Calculated properties

We ran PBE0-D3(BJ)//ωB97X-D3(BJ) on the NH⁺ + O + 2e⁻ channel in electron ionization of gaseous HNO (remark: not checked against measurements; a ground state's spin is unsure) and found that its thermochemical threshold energy at 0 K is 18.62 eV. We ran harmonic transition-state theory on rev-vdW-DF2 on the reaction Al(N(CH3)2)(Me-amd)* → Al(Me-amd)* + N(CH3)2* on Al/Ir-terminated IrAl(110) (Me-amd: N,N'-dimethylacetamidinate) (remark: this method missed its lab check on barriers) and found that its log10 of the forward rate constant in s⁻¹ (200 °C) is 3.2, its log10 of the forward rate constant in s⁻¹ (300 °C) is 5.0, its log10 of the forward rate constant in s⁻¹ (400 °C) is 6.3 and its log10 of the backward rate constant in s⁻¹ (300 °C, per site at unit coverages) is 7.7. We ran r2SCAN+rVV10 on the band of the Si-O stretch of OH bonded to Si (mixed with the motion of the slab's own bonds; the higher in wavenumber of 2 such; 2 modes per cell) at the reacting site after the step O-H* + Hf(NEtMe)4 → O-Hf(NEtMe)3* + HNEtMe on a-SiO$_{2}$ terminated by OH at an areal density of 4.1 nm⁻² (computational cell 1.5 nm² in area) (remark: one small patch, and a learned potential made the glass; the product may have lower forms) and found that its mean length of the stretching bonds is 1.608 Å, its Cartesian force constant between the bond's two atoms (along the bond) is 28.7 eV/Å² and its share of the named motion in the band is 59 %. We ran r2SCAN+rVV10 on the band of the bend of SiH bonded to two Si and Sn (the lower in wavenumber of 2 such; one mode per cell) at the reacting site after the step SiH4(g) → SiH3* + H* (at the two atoms of one dimer (bare Si and bare Sn)) on (2×1) reconstruction of clean Si(001) (computational cell 2.4 nm² in area) (remark: not checked against measurements; this method's intensities are noisy on Si and Ge, and weak ones by twofold or more; the product may have lower forms) and found that its infrared intensity (per cell, field normal to the surface) is 0.1 km/mol. When a Si atom (in C2H6Si; bonded to 2 C, and to 2 Ir of the surface) of the adsorbed product of the step SiMe3* → SiMe2* + Me* (earlier: SiMe3(NMe2) dissociates at its bond to NMe2) on bare Ir(111) slab (surface coverage 0.98 nm⁻²) is calculated with r2SCAN ΔSCF on r2SCAN+rVV10 geometries (remark: its lab check passed, but had no case like this; the product may have lower forms), the core-level Si 2p3/2 binding energy (from the Fermi level, calibrated to one measured line) is 99.16 eV. We ran ωB97M-V//r2SCAN+rVV10 on the reaction Ru(tmm)(CO)3 → Ru(tmm)(CO)2* + CO (Ru(tmm)(CO)3 = tricarbonyl(trimethylenemethane)ruthenium) on NH$_{2}$/OH/NH-terminated amorphous Si$_{2}$N$_{2}$O (1.7, 3.4 and 3.4 groups/nm², respectively) (1.18 nm² of surface per supercell) (remark: r2SCAN+rVV10 missed its lab check on barriers; its edge-sharing tetrahedra may be unusually reactive; one patch of a glass that a learned potential made; the slab has a lower form) and found that its activation barrier (from the adsorbed state) is 1.66 eV and its transition-state energy (relative to the separated reactants) is 0.88 eV. We ran RPBE//rev-vdW-DF2 on the elementary step BHOH* + * → BOH* + H* on Ru(0001) (remark: a bond is so stretched that an adsorbate may be little more than its pieces) and found that its activation barrier from the adsorbed reactant is 0.01 eV. When the O atom (of those within 4 Å) whose 1s level changes most at an O vacancy (charge +2) in amorphous In-Zn-O with In:Zn = 1:1 is calculated with r2SCAN with half a core hole (remark: such values missed their lab check; a learned potential made the glass; some sites aren't minima in HSE06; some sites include a lasting rearrangement of the glass), the centroid of the O K-edge absorption (over 528 to 548 eV, with 1 eV broadening, calibrated to ZnO's measured peak, mean over 16 sites) is 538.39 eV, the centroid of the O K-edge absorption (over 528 to 548 eV, with 1 eV broadening, calibrated to ZnO's measured peak, lowest of 16 sites) is 537.86 eV, the centroid of the O K-edge absorption (over 528 to 548 eV, with 1 eV broadening, calibrated to ZnO's measured peak, highest of 16 sites) is 538.69 eV, the scatter (1σ) of the centroid of the O K-edge absorption (over 16 sites) is 0.23 eV, the centroid of the O K-edge absorption (over 528 to 548 eV, with 1 eV broadening, calibrated to ZnO's measured peak, mean over the 6 sites where it's bonded to 2 In and 2 Zn) is 538.45 eV and the centroid of the O K-edge absorption (over 528 to 548 eV, with 1 eV broadening, calibrated to ZnO's measured peak, mean over the 4 sites where it's bonded to 3 In and 1 Zn) is 538.32 eV. We ran CCSD(T)//PBE0-D3(BJ) on the gas-phase reaction AlCl2(acac) → AlCl2 + acac (acac: acetylacetonato) (remark: not checked against measurements) and found that its bond dissociation enthalpy at 298 K is 586.2 kJ/mol. When the cleavage of the Si-N bond in Si(NHSiH$_{3}$)(NH$_{2}$)$_{2}$-NHSiH$_{3}$ (a Si3N4 model cluster) by aqueous F⁻ (microsolvated by 3 extra waters, 1 mol/L etchant, associative route) is calculated with r2SCAN-D4/SMD//B3LYP-D4 (remark: this method missed its lab check; ωB97M-V's Si-N barriers are far below those from measured etch rates), the Gibbs energy barrier at 25 °C (largest rise from the reactants or any minimum reached first) is 73.1 kJ/mol and the log10 of the Eyring rate per bond in s⁻¹ (25 °C, 1 mol/L of etchant) is 0.0. When cyclo[CH2CH2CH2CHCHCH] adsorbed on Al-terminated γ-TiAl(110) is calculated with rev-vdW-DF2, the net Bader charge on the adsorbate is -0.84 e, the work function change on adsorption (one adsorbate per 1.37 nm²) is -0.26 eV and the highest harmonic wavenumber of the adsorbate is 3032 cm-1. When a C atom (in C5HF6O2; bonded to O and 2 C; one of 2 alike) of reacted hexafluoroacetylacetone (enol) (split into C5HF6O2 (on In and Zn) and H (on O)) on bare amorphous InGaZnO4 (coverage 0.86 per nm²) is calculated with HSE06 ΔSCF on r2SCAN+rVV10 geometries (remark: its lab check passed, but had no case like this; one small patch, and a learned potential made the glass; other products may be lower; less sure, as electrons probably drifted into a level that the hole pulls down), the core-level C 1s binding energy (from the vacuum level of the adsorbate-free surface, calibrated to one measured line) is 293.89 eV.